DFT results

[r²SCAN+D3(BJ)] Ba₃C₃N₃Rh (P6₃/m), Al atom occupying a C lattice site, 1 of 12 replaced: theoretical E_gap (HOMO-LUMO) = 0.000 eV
[HSE06 hybrid DFT] RbKAuP (P21/m), Pb substituting for Au, 1 in 8: theoretical E_gap (HOMO-LUMO) = 0.000 eV
[DD-r²SCANH] I₃Li₂Tl (P-4m2), neutral I self-interstitial, 48-atom supercell: theoretical E_gap (HOMO-LUMO) = 1.753 eV, total spin moment per cell = 1 μ_B, maximum local spin moment = 0.309 μ_B
[HSE06 hybrid DFT] CGe₅ (P-3m1), As atom occupying a Ge lattice site (site 4 of 5), 1 of 40 replaced (remark: doubtful: the cell isn't fully relaxed): theoretical E_gap (HOMO-LUMO) = 0.000 eV
[DFT (PBEsol)] BiLuO₆Sr₂ (R-3), W atom occupying a Bi lattice site, 1 of 4 replaced: theoretical E_gap (HOMO-LUMO) = 0.000 eV
[vdW-DF2] Cu3PSe4 (Pmn21), Hg substituting for Cu (site 1 of 2), 1 in 12: theoretical E_gap (HOMO-LUMO) = 0.000 eV
[HSE06 hybrid DFT] Cu₂S₃Si (Cmc2₁), vanadium atom occupying a Si lattice site, 1 of 6 replaced: theoretical E_gap (HOMO-LUMO) = 0.795 eV, total spin moment per cell = 1 μ_B, maximum local spin moment = 1.189 μ_B
[DFT (PBEsol)] Cl₂CsF₂K (I4mm), Ba atom occupying a Cs lattice site, 1 of 5 replaced: theoretical E_gap (HOMO-LUMO) = 0.800 eV
[r²SCAN+rVV10] As₄Ba₃Pt (C2/m), Pd atom occupying a Pt lattice site, 1 of 5 replaced: theoretical E_gap (HOMO-LUMO) = 0.000 eV
[DFT-LDA] Pb₈S₅Se₃ (Cm), Sb atom occupying a Se lattice site (site 3 of 3), 11.1% Sb doping: theoretical E_gap (HOMO-LUMO) = 0.000 eV
[r2SCAN meta-GGA] Ge₂Si₃ (Imma), neutral vacant Ge site (next to 2 Ge and 2 Si), 50-atom supercell: theoretical E_gap (HOMO-LUMO) = 0.000 eV
[CAM-B3LYP] I₁₀RuY₆ (P-1), neutral O interstitial, 34-atom supercell: theoretical E_gap (HOMO-LUMO) = 3.164 eV, total spin moment per cell = 0.000 μ_B, maximum local spin moment = 0.230 μ_B
[vdW-DF] thortveitite-type In₂O₇Si₂, vanadium atom occupying an In lattice site, 1 of 6 replaced: theoretical E_gap (HOMO-LUMO) = 0.387 eV
[DFT-LDA] cinnabar CdTe (P3121), W substituting for Cd, 1 in 12 (remark: doubtful: the moment doesn't fit the electron count, so bands are partly filled on this k-mesh): theoretical E_gap (HOMO-LUMO) = 0.000 eV
[DD-r²SCANH] alpha-C₃Mg₂, Na atom occupying a Mg lattice site, 1 of 16 replaced: theoretical E_gap (HOMO-LUMO) = 0.000 eV
[HSE06+D3(BJ)] Al₃Ga₅Se₇Te (P3m1), Sb atom occupying a Se lattice site (site 4 of 7), 14.3% Sb doping: theoretical E_gap (HOMO-LUMO) = 0.000 eV
[r²SCAN+D3(BJ)] Ca4PBr5 (C2/m), Ge substituting for P, 1 in 4: theoretical E_gap (HOMO-LUMO) = 0.742 eV
[DFT (PBEsol)] Mg₅Ni₃O₈ (R-3m), neutral vacant Mg site (site 1 of 3), 32-atom supercell: theoretical E_gap (HOMO-LUMO) = 0.000 eV
[DFT (PBEsol)] rock-salt PbS, Se atom occupying a S lattice site, 12.5% Se doping: theoretical E_gap (HOMO-LUMO) = 0.158 eV, theoretical largest energy gap near the Fermi level = 0.284 eV; vs observed: undoped PbS (Fm-3m): band gap 0.41 eV (bulk)
[HLE16] MnO₆Sr₂Zr (Fm-3m), F atom occupying an O lattice site, 1 of 24 replaced (remark: not the ground state): theoretical E_gap (HOMO-LUMO) = 0.000 eV
[HSE06 hybrid DFT] Cd₅Mg₃S₆Se₂ (Cm), neutral vacant Mg site (next to 3 S and 1 Se), 32-atom supercell (remark: doubtful: the run may have ended in a false, metastable or unconverged electronic or spin state): theoretical E_gap (HOMO-LUMO) = 0.000 eV
[HSE06 hybrid DFT] monoclinic O₄WZn, Ge atom occupying a Zn lattice site, 1 of 4 replaced: theoretical E_gap (HOMO-LUMO) = 2.138 eV
[r²SCANh] CuAlSnSe4 (Imma), Ni substituting for Cu, 1 in 4 (remark: doubtful: the moment doesn't fit the electron count, so bands are partly filled on this k-mesh): theoretical E_gap (HOMO-LUMO) = 0.000 eV, total spin moment per cell = 1.49 μ_B, maximum local spin moment = 1.140 μ_B
[HSE06 hybrid DFT] MnHfF6 (Fm-3m), neutral Hf interstitial, 32-atom cell: theoretical E_gap (HOMO-LUMO) = 1.480 eV, total spin moment per cell = 24 μ_B, maximum local spin moment = 4.441 μ_B